compound & system & method & remark & result \\
\hline
amorphous mixed oxide of indium, gallium and zinc in the atomic proportions 2:3:1 & Ga atom (neighbours O at 1.84, 1.86 and 1.93 Å; H at 1.58 Å; nearest metal In at 2.90 Å; 1.58 Å from the defect) at an O vacancy with one H 6.0 Å away (charge -1; as H on metal; the missing O was bonded to 1 In and 2 Ga; the metals nearest to the vacant site are In at 2.0 Å, Zn at 2.3 Å, Ga at 2.5 Å, Ga at 3.0 Å and In at 3.1 Å) & HSE06 on r²SCAN geometries & such values missed their lab check; a learned potential made the glass; it may ionize in a larger cell; metals trap two of the electrons, and in HSE06 such forms are almost never as stable as charge +1; the sign means little, as η is near 1 & C_Q (e²qQ/h) of ⁷¹Ga -21.2 MHz; EFG asymmetry parameter η 0.92 \\
aqueous conversion of [Cu(HO2)(H2O2)(O2)(H2O)] (square planar, triplet, ligand bound by 2 O and 1 OH, protonated at O ×2 and coordinated O) to [Cu(HO2)(H2O2)(O2)(H2O)] (square pyramidal, triplet, ligand bound by 3 O and 1 OH, protonated at O ×2 and coordinated O) & ligand, in any protonation state: peroxide & PBE0-D3(BJ)/SMD//B3LYP-D4 with no outer waters & not checked against measurements; a ligand is largely a radical, so the oxidation state is only formal & standard Gibbs energy difference (products − reactants) at 25 °C -7.4 kJ mol⁻¹ \\
the reaction Al(CH3)I2* → Al(CH3)I* + I* on Mo(110) & - & harmonic transition-state theory on RPBE//rev-vdW-DF2 & an adsorbate has partly split; a pose with a barely broken bond is lower & 300 °C reverse rate constant per site at unit coverages, log10(k/s⁻¹) 8.7 \\
monoclinic HfO$_{2}$ & defect pair of substitutional niobium on the hafnium site and substitutional lanthanum on the hafnium site, charge +1, spin 1/2, about C1 symmetry, nucleus: Nb with 7 O at 1.87 to 2.27 Å, part of the defect, 4.62 Å from the atom with the most spin & HSE & transition-metal guests' couplings missed their lab check & ⁹³Nb isotropic hyperfine coupling constant -0.38 MHz; dipolar ⁹³Nb hyperfine coupling T (A∥ = A$_{iso}$ + 2T) 0.21 MHz \\